Computed values

Ir₂WTe₆ (#8) by r2SCAN+rVV10 => volume 25 Å³ per atom
KCoO₂ (#33) by hybrid DFT (HSE06) => mean altermagnetic splitting in HSE06 0.021 eV